DFT results

* PdLaF7 in P2_1/c: DFT (r2SCAN) elastic constant (C44) 44.4 GPa, elastic constant (C55) 35.9 GPa, elastic constant (C66) 28.5 GPa, elastic constant (C15) 19.3 GPa, elastic constant (C25) -11.1 GPa, elastic constant (C35) 4.2 GPa
* Ba3Ge2P4 in C2/c: r2SCAN+rVV10 elastic constant (C44) 17.5 GPa, elastic constant (C55) 19.6 GPa, elastic constant (C66) 42.3 GPa, elastic constant (C15) 2.4 GPa, elastic constant (C25) -2.0 GPa, elastic constant (C35) 6.4 GPa
* TiGaSr2S5 in Cmc2_1: DFT (r2SCAN) elastic constant (C44) 25.8 GPa, elastic constant (C55) 42.2 GPa, elastic constant (C66) 35.5 GPa
* Si(CN2)2 in Pn-3m: DFT (r2SCAN) (remark: elastically unstable) elastic constant (C11) 109 GPa, elastic constant (C12) 111 GPa, elastic constant (C44) -3.1 GPa
* UAsP in P4/nmm: DFT (r2SCAN) elastic constant (C11) 195 GPa, elastic constant (C12) 79.6 GPa, elastic constant (C13) 35.7 GPa, elastic constant (C33) 137 GPa, elastic constant (C44) 57.8 GPa, elastic constant (C66) 86.5 GPa
* SnZrSrBaO6 in F-43m: DFT (r2SCAN) elastic constant (C11) 314 GPa, elastic constant (C12) 90.6 GPa, elastic constant (C44) 90.8 GPa
* Mn2Sr3N4 in Pnna: DFT (r2SCAN) elastic constant (C11) 173 GPa, elastic constant (C12) 50.7 GPa, elastic constant (C13) 64.8 GPa, elastic constant (C22) 182 GPa, elastic constant (C23) 28.3 GPa, elastic constant (C33) 157 GPa
* Rh2CaO6 in P-31m: DFT (r2SCAN) elastic constant (C11) 227 GPa, elastic constant (C12) 120 GPa, elastic constant (C13) 72.3 GPa, elastic constant (C33) 105 GPa, elastic constant (C44) 47.5 GPa, elastic constant (C15) 10.3 GPa
* Au2BaGeTe2Se2 in C2: r2SCAN+rVV10 (remark: elastically unstable) elastic constant (C11) 54.0 GPa, elastic constant (C12) 22.1 GPa, elastic constant (C13) 26.0 GPa, elastic constant (C22) 37.3 GPa, elastic constant (C23) 20.2 GPa, elastic constant (C33) 62.5 GPa
* Pt3Pd3Mn in R-3: DFT (r2SCAN) elastic constant (C15) 18.6 GPa
* anatase-type zirconium(IV) oxide: DFT (r2SCAN) elastic constant (C11) 333 GPa, elastic constant (C12) 108 GPa, elastic constant (C13) 143 GPa, elastic constant (C33) 227 GPa, elastic constant (C44) 18.8 GPa, elastic constant (C66) 36.9 GPa
* Mo2La2Ge2C in C2/m: DFT (r2SCAN) elastic constant (C46) 5.3 GPa
* TaW in Cmmm: DFT (r2SCAN) elastic constant (C44) 95.1 GPa, elastic constant (C55) 82.7 GPa, elastic constant (C66) 54.0 GPa
* indium monobismuthide (InBi) in Immm: r2SCAN+rVV10 elastic constant (C44) 28.0 GPa, elastic constant (C55) 17.3 GPa, elastic constant (C66) 13.7 GPa
* Y13Lu3O24 in P1: DFT (r2SCAN) elastic constant (C11) 250 GPa, elastic constant (C12) 102 GPa, elastic constant (C13) 101 GPa, elastic constant (C22) 246 GPa, elastic constant (C23) 107 GPa, elastic constant (C33) 245 GPa
* Y6GeAs2Se3 in C2/m: DFT (r2SCAN) elastic constant (C11) 173 GPa, elastic constant (C12) 27.7 GPa, elastic constant (C13) 31.2 GPa, elastic constant (C22) 147 GPa, elastic constant (C23) 63.9 GPa, elastic constant (C33) 139 GPa